Simulation summary

Compound  Space group  Theory  Real part of the relative permittivity at 633 nm  Dielectric loss factor ε″ at 633 nm wavelength
TaPdAu  Imm2, #44  r2SCAN meta-GGA  2.5  22
Ca3InO  P63/mmc, #194  r2SCAN meta-GGA  5.1  20
Ba2RuPdGa6  R-3m, #166  r2SCAN meta-GGA  4.3  15
Ca2Co2SiC  Immm  r2SCAN meta-GGA  1.1  11
ordered Fe3Ge0.5Si0.5  P4/mmm, #123  r2SCAN meta-GGA  -6.6  26
CaPtGe2Si  I4mm  r2SCAN meta-GGA  -3.0  14
BaCu2BiSb  P4/nmm, #129  r2SCAN+rVV10  9.7  9.8
Zr4NiCu  I422  r2SCAN meta-GGA  -11  18